Simulation summary

[PBEsol] OH-terminated α-cristobalite SiO2(101) with 4.9 single Si-OH groups per nm², band of the skeletal bend at CH bonded to two C and Hf (mixed with the bend of CH bonded to two C and Hf; skeletal bend at Hf bonded to five C, N and two O; the higher in wavenumber of 2 such; 2 modes per cell) at the reacting site before the step O-Hf(C5H5)(NMe2)(OH)* + H2O → O-Hf(C5H5)(OH)2* + HNMe2 (earlier: HfCp(NMe2)3 binds at O-H and loses NMe2 as HNMe2, then H2O replaces the grafted group's NMe2 with OH, releasing HNMe2), 1.6 nm² supercell (remark: not checked against measurements): infrared intensity (per cell, field normal to the surface) = 0.0 km/mol
[r2SCAN+rVV10] (0001) face of beta-Si3N4 carrying 6.0 OH sites and 6.0 NH sites per nm², band of the bend of OH bonded to Si (2 modes per cell) at the reacting site before the step O-H* + SiMe3(NMe2) → O-SiMe3* + HNMe2, 1.5 nm² supercell (remark: not checked against measurements): infrared intensity (per cell, field normal to the surface) = 52 km/mol
[PBEsol] OH-terminated Si(111) (one OH per surface Si atom), band of the torsion of OH bonded to Si (2 modes per cell) at the reacting site before the step O-H* + MoO2Cl2 → O-MoO2Cl* + HCl, 1.2 nm² supercell (remark: not checked against measurements; an idealized termination; less sure, as it couples to atoms that were held): infrared intensity (per cell, field normal to the surface) = 0.1 km/mol